Computed values

Crystal, Space group, Theory, Remark, Result, experiment
hexagonal barium aluminate, "P63, hexagonal", r²SCAN+rVV10, -, ρ_calc 4.12 g/cm3; energy above the convex hull of competing phases -16 meV per atom; E_coh 6.38 eV atom⁻¹, -
Ca3AlSb3, Pnma, HSE06, -, calculated Eg (direct) 0.75 eV, band gap = 0.65 eV
trigonal BaGeTeO6, "P312, trigonal", r2SCAN, without LO-TO splitting, top zone-centre optical mode 712 cm⁻¹, -
BaAu3Bi3, P63/m, r2SCAN, -, net magnetization 0.00 μB per atom, -